- SiO₂/Si₀.₇₅Ge₀.₂₅(001) interface with the Si₀.₇₅Ge₀.₂₅ strained to Si, Si dangling bond (backed by two Si and one Ge, a centre of the Pb family) with added F near the interface, at a depth of 0.9 Å in the Si₀.₇₅Ge₀.₂₅ from interface 1: hybrid DFT (HSE06) (remark: one site in one model) M_tot (spin) for charge state 0 0.00 μB, shortest interatomic distance from the F atom to a bonded neighbour, Si, charge state 0 1.611 angstrom, IAO-based partial atomic charge on F at total charge 0 -0.54 e
- substitutional nitrogen (N_O) near the interface in an amorphous SiO₂-on-InGaZnO₄ stack, both layers amorphous, a-InGaZnO₄ side, 1.3 Å from interface 1, local coordination 1 Ga + 2 In: hybrid DFT (HSE06) (remark: one site in one model) M_tot (spin) for charge state +3 2 μB, shortest interatomic distance from the N atom to a bonded neighbour, O, charge state +3 1.283 angstrom, IAO-based partial atomic charge on N at total charge +3 0.00 e, Hirshfeld spin moment of the N atom carrying the most spin, charge state +3 1.38 μB